{"compound": "amorphous-phase InGaZnO4", "system": "O atom (of a hydroxyl; neighbours Ga at 2.15 Å (which has 3 O), In at 2.30 Å (5 O), In at 2.40 Å (6 O); H at 0.973 Å; 0.97 Å from the defect) at interstitial H (charge -1; as a hydroxyl; nearest metals In at 2.5 Å, Ga at 2.6 Å, Ga at 2.7 Å, In at 2.8 Å and Ga at 2.9 Å)", "method": "LAK on r2SCAN geometries", "remark": "such values missed their lab check; a learned potential made the glass; metals trap two of the electrons, and in HSE06 such forms are almost never as stable as charge +1", "oxygen-17 quadrupolar coupling C_Q [MHz]": -5.41, "EFG asymmetry parameter η": 0.35}
{"compound": "oxygen vacancy (V_O) in amorphous gallium zinc oxide with Ga:Zn = 1:1", "system": "162-atom sample no. 4", "method": "r²SCAN", "remark": "a learned potential made the glass; not checked against measurements; corrected for the glass's own relaxation", "activation energy for long-range migration out of the deepest trap site, charge +2 [eV]": 1.81}
{"compound": "bare (110) face of tungsten", "system": "reaction Mo(CO)6 → Mo(CO)5* + CO* at a full inhibitor layer of trimethoxy(propyl)silane (bound by Si(nPr)(OMe)3 → SiC5H13O2* + CH2O* + ½ H2; 2.0 per nm²), less one molecule per cell,, 1.48 nm² cell", "method": "optB88-vdW//r2SCAN+rVV10", "remark": "not checked against measurements; the reference layer relaxed to a lower form", "reaction energy to the adsorbed products, relative to the separated reactants [eV]": -4.24}
{"compound": "oxygen vacancy (V_O) in amorphous indium gallium zinc oxide with In:Ga:Zn = 2:3:1", "system": "mean over 10 sites with 1 In + 2 Ga around the O site, Fermi level at the conduction band minimum, against ½O2", "method": "HSE06", "remark": "a learned potential made the glass; not checked against measurements; some of its traps are shallow in r2SCAN, and may ionise in a larger cell", "energy required to form the defect in charge state 0 [eV]": 3.55}
{"compound": "low quartz (silicon dioxide)", "system": "P–Mg complex (P_Si–Mg_Si), charge 0, spin 1/2, about C1 symmetry, nucleus: O with 2 Si at 1.60 to 1.62 Å, 2.57 Å from the atom with the most spin", "method": "r2SCAN on HSE06 geometries", "remark": "HSE06, which gave the structure, may spread the hole too far", "¹⁷O C_Q [MHz]": -4.98, "Voronoi spin population of the atom [electrons]": 0.058}
{"compound": "monoclinic (P21/c) ZrO2 with Nb on 3.12% of the cation sites and N on 1.56% of the anion sites", "system": "stress-free, one quasi-random Zr31NbO63N cell", "method": "r2SCAN+rVV10", "remark": "not checked against measurements", "mean optical dielectric constant": 5.00}
{"compound": "amorphous Si3N4 with 4.3 NH2 and 4.3 NH per nm²", "system": "reaction [C5HF6O2]* + RuO4 → [C5HF6O2]O2RuO2* at a full inhibitor layer of hexafluoroacetylacetone (enol) (bound by Hhfac + NH2* → C5HO2F6* + NH3; 1.7 per nm²), 1.16 nm² cell", "method": "HSE06-D3(BJ)//r2SCAN+rVV10", "remark": "not checked against measurements; its edge-sharing tetrahedra may be unusually reactive; its electronic state is in doubt; one patch of a glass that a learned potential made; the slab has a lower form", "reaction energy to the adsorbed products, relative to the separated reactants [eV]": -1.84}
{"compound": "clean Si(001)-2×1", "system": "reaction Si2H6(g) → Si2H5* + H* (dissociative adsorption) at neighbouring atoms of two dimers in one row (bare Si and bare Si), 2.36 nm² cell", "method": "RPBE//r2SCAN+rVV10", "remark": "not checked against measurements", "adsorption energy before reaction (negative if bound) [eV]": 0.13, "energy of the product relative to the separated reactants [eV]": -1.39}